At the r²SCAN level, calcite-type aluminium orthoborate shows a D_calc of 3.61 g/cm³, a signed distance to the hull of all other phases (positive above) of 2 meV atom⁻¹ and a cohesive energy Ec of 6.60 eV atom⁻¹.
According to r²SCAN, tetragonal SrZnTe₂ (space group P4₂/mmc, No. 131) has a D_calc of 5.45 g/cm³, a signed distance to the hull of all other phases (positive above) of 183 meV atom⁻¹ and a cohesive energy Ec of 3.07 eV atom⁻¹.
According to r²SCAN, orthorhombic Mo₃B₂C (space group Cmmm, No. 65) has a D_calc of 8.52 g/cm³, a signed distance to the hull of all other phases (positive above) of 58 meV atom⁻¹, a cohesive energy Ec of 6.49 eV atom⁻¹ and a DOS(EF) of 0.43 per eV per atom.
According to r²SCAN, monoclinic Ni₆Ir (space group C2/m, No. 12) has a D_calc of 11.55 g/cm³, a signed distance to the hull of all other phases (positive above) of 1 meV atom⁻¹, a cohesive energy Ec of 5.01 eV atom⁻¹ and a DOS(EF) of 0.97 per eV per atom.
According to r²SCAN, MnNiZn2Ge2 (space group P-4m2) has a D_calc of 7.38 g/cm³, a cohesive energy Ec of 3.22 eV atom⁻¹ and a DOS(EF) of 0.265 per eV per atom.
According to optB86b-vdW, monoclinic carbon dioxide (CO₂) (space group C2, No. 5) has a D_calc of 2.41 g/cm³ and a signed distance to the hull of all other phases (positive above) of 249 meV atom⁻¹. In experiments on CO2 (solid, Pa-3), the density is 1.627 g/cm³ (143 K).
According to r²SCAN, monoclinic GdSc₃O₆ (space group Pc, No. 7) has a D_calc of 5.30 g/cm³, a signed distance to the hull of all other phases (positive above) of 35 meV atom⁻¹ and a cohesive energy Ec of 7.11 eV atom⁻¹.
At the r²SCAN+rVV10 level, Zn3AlAs3 (space group P-4m2) shows a D_calc of 5.11 g/cm³, a signed distance to the hull of all other phases (positive above) of 16 meV atom⁻¹ and a cohesive energy Ec of 2.87 eV atom⁻¹.
At the r²SCAN level, tetragonal Fe₅B₂Sb (space group I4/mcm, No. 140) shows a D_calc of 7.55 g/cm³, a signed distance to the hull of all other phases (positive above) of 164 meV atom⁻¹, a cohesive energy Ec of 4.80 eV atom⁻¹ and a DOS(EF) of 0.41 per eV per atom.
According to r²SCAN+U, orthorhombic MnThO₃ (space group Pnma, No. 62) has a D_calc of 8.41 g/cm³ and a signed distance to the hull of all other phases (positive above) of 141 meV atom⁻¹.
According to r²SCAN+rVV10, RhVS4 (space group P-3m1) has a D_calc of 3.91 g/cm³, a signed distance to the hull of all other phases (positive above) of 198 meV atom⁻¹, a cohesive energy Ec of 4.48 eV atom⁻¹ and a DOS(EF) of 0.56 per eV per atom.
According to r²SCAN, orthorhombic Ba₃Zn₂O₅ (space group Cmcm, No. 63) has a D_calc of 5.91 g/cm³, a signed distance to the hull of all other phases (positive above) of 53 meV atom⁻¹ and a cohesive energy Ec of 4.65 eV atom⁻¹.